A neutral Se interstitial in Sc2TeSe (R-3m) (28-atom cell) was studied in r2SCAN meta-GGA, where its mean density of states in a window of roughly ±0.4 eV centred on E_F equals 0.551 states/eV per atom.
Pd substituting for Cu in CuO (P42/mmc) (5% Pd) was studied in GGA-PBEsol, where its mean density of states in a window of roughly ±0.4 eV centred on E_F equals 0.560 states/eV per atom.